amorphous In-Ga-Zn oxide (In:Ga:Zn = 2:3:1), In atom (bonded to 6 O; 3.52 Å from the defect) at interstitial H (charge -1; as H on metal; nearest metals In at 1.8 Å, Zn at 1.9 Å, Ga at 2.3 Å, In at 2.6 Å and In at 3.5 Å); r2SCAN (remark: such values missed their lab check, which had only other elements; a learned potential made the glass; usually not the lowest form at this charge; includes a lasting rearrangement of the glass); QCC C_Q for In-115 248 MHz; quadrupolar asymmetry parameter η$_Q$ 0.63
amorphous In-Ga-Zn oxide (In:Ga:Zn = 4:1:1), In atom (bonded to 5 O and 1 H; to 6 O without the defect; 1.97 Å from the defect) at an O vacancy with one H 3.7 Å away (charge -1; as H on metal; the missing O was bonded to 4 In; the metals nearest to the vacant site are Ga at 1.7 Å, In at 1.7 Å, In at 1.8 Å, In at 3.2 Å and Zn at 3.6 Å); LAK on r2SCAN geometries (remark: such values missed their lab check, which had only other elements; a learned potential made the glass; it may ionize in a larger cell; metals trap two of the electrons, and in HSE06 such forms are almost never as stable as charge +1); QCC C_Q for In-115 -185 MHz
amorphous In-Zn mixed oxide with a molar In-to-Zn ratio of 2:1, In atom (bonded to 5 O; 3.69 Å from the defect) at an O vacancy with one H 3.7 Å away (charge -1; as H on metal; the missing O was bonded to 1 In and 2 Zn; the metals nearest to the vacant site are Zn at 1.7 Å, In at 1.8 Å, Zn at 1.8 Å, Zn at 3.0 Å and In at 3.4 Å); r2SCAN (remark: such values missed their lab check, which had only other elements; a learned potential made the glass; it may ionize in a larger cell; metals trap two of the electrons, and in HSE06 such forms are almost never as stable as charge +1); QCC C_Q for In-115 -169 MHz; quadrupolar asymmetry parameter η$_Q$ 0.83
amorphous In-Ga oxide (In:Ga = 3:1), In atom (bonded to 5 O at 2.00 to 2.23 Å), defect-free, quenched sample 6; HSE06 on r2SCAN geometries (remark: such values missed their lab check, which had only other elements; a learned potential made the glass); QCC C_Q for In-115 254 MHz
amorphous InGaZnO$_4$ quenched at 3 K/ps, In atom (bonded to 6 O; 3.21 Å from the defect) at an O vacancy (charge +2; the missing O was bonded to 3 Ga; nearest metals Ga at 1.6 Å, Ga at 2.1 Å, Ga at 2.7 Å, Ga at 2.7 Å and In at 3.2 Å); r2SCAN (remark: such values missed their lab check, which had only other elements; a learned potential made the glass; includes a lasting rearrangement of the glass); QCC C_Q for In-115 -139 MHz; quadrupolar asymmetry parameter η$_Q$ 0.41
amorphous In-Ga-Zn oxide (In:Ga:Zn = 3:1:1), In atom (bonded to 6 O; 3.47 Å from the defect) at interstitial H (charge -1; as H on metal; nearest metals Zn at 1.6 Å, In at 1.9 Å, In at 3.0 Å, In at 3.4 Å and In at 3.5 Å); LAK on r2SCAN geometries (remark: such values missed their lab check, which had only other elements; a learned potential made the glass; usually not the lowest form at this charge); QCC C_Q for In-115 -138 MHz
amorphous In-Ga mixed oxide with a molar In-to-Ga ratio of 2:1, In atom (bonded to 5 O at 2.01 to 2.63 Å), defect-free, quenched sample 8; HSE06 on r2SCAN geometries (remark: such values missed their lab check, which had only other elements; a learned potential made the glass); QCC C_Q for In-115 -359 MHz
amorphous In-Ga-Zn-O (In:Ga:Zn = 3:2:1), In atom (bonded to 5 O; to 6 O without the defect; 2.58 Å from the defect) at an O vacancy (charge +2; the missing O was bonded to 2 In, 1 Ga and 1 Zn; nearest metals In at 2.5 Å, Zn at 2.5 Å, In at 2.6 Å, Ga at 3.1 Å and Ga at 3.1 Å); HSE06 on r2SCAN geometries (remark: such values missed their lab check, which had only other elements; a learned potential made the glass); QCC C_Q for In-115 208 MHz
amorphous In-Ga-Zn-O (In:Ga:Zn = 5:1:3), In atom (bonded to 6 O; 3.14 Å from the defect) at interstitial H (charge +1; as a hydroxyl; nearest metals Ga at 2.5 Å, In at 2.6 Å, In at 2.6 Å, In at 2.9 Å and In at 3.1 Å); LAK on r2SCAN geometries (remark: such values missed their lab check, which had only other elements; a learned potential made the glass); QCC C_Q for In-115 -251 MHz
amorphous In-Ga-Zn-O (In:Ga:Zn = 2:1:3), In atom (bonded to 5 O; to 6 O without the defect; 2.36 Å from the defect) at interstitial H (charge -1; as a hydroxyl; nearest metals Zn at 2.2 Å, In at 2.4 Å, In at 2.6 Å, Zn at 2.7 Å and Zn at 2.8 Å); LAK on r2SCAN geometries (remark: such values missed their lab check, which had only other elements; a learned potential made the glass; it may ionize in a larger cell; metals trap two of the electrons, and in HSE06 such forms are almost never as stable as charge +1); QCC C_Q for In-115 -133 MHz
amorphous In-Zn oxide (In:Zn = 5:1), In atom (bonded to 6 O at 2.12 to 2.40 Å), defect-free, quenched sample 7; r2SCAN (remark: such values missed their lab check, which had only other elements; a learned potential made the glass; the sign means little, as η is near 1); QCC C_Q for In-115 221 MHz; quadrupolar asymmetry parameter η$_Q$ 0.91
amorphous In-Zn oxide (In:Zn = 1:5), In atom (bonded to 6 O; 3.47 Å from the defect) at an O vacancy (charge +2; the missing O was bonded to 4 Zn; nearest metals Zn at 2.0 Å, Zn at 2.1 Å, Zn at 2.3 Å, Zn at 2.5 Å and Zn at 3.3 Å); r2SCAN (remark: such values missed their lab check, which had only other elements; a learned potential made the glass; includes a lasting rearrangement of the glass; the sign means little, as η is near 1); QCC C_Q for In-115 213 MHz; quadrupolar asymmetry parameter η$_Q$ 0.95